| Compound | Space group | Case | Functional | Volume [Å³/atom] |
|---|---|---|---|---|
| GaB$_{5}$N$_{3}$Sb$_{3}$ | C2 | - | PBE+D3(BJ) | 18 |
| Ag$_{2}$GeO$_{2}$ | C2/c | - | DFT (PBEsol) | 15 |
| KCoAs$_{3}$O$_{9}$ | Cc | - | PBE+U | 16 |
| ordered Hf$_{0.5}$Zr$_{0.5}$C | R$\bar{3}$m | (0001) biaxial strain, ε = -2% | PET-MAD-S 1.6 (machine-learned potential) | 12 |
| Ti$_{3}$SiO$_{8}$ | C2/m | (001) biaxial strain, ε = -2% | DFT (PBEsol) | 10 |
| Ti$_{3}$NbB$_{4}$ | Pm | (010) biaxial strain, ε = -1.2% | MACE-MPA-0 (machine-learned potential) | 11 |
| Sr$_{2}$SCl$_{2}$ | Ibam | - | DFT (PBE) | 34 |
| Co4Hf4Si7 | I4/mmm | -1% biaxial strain in the (001) plane | PET-MAD-S 1.6 (machine-learned potential) | 13 |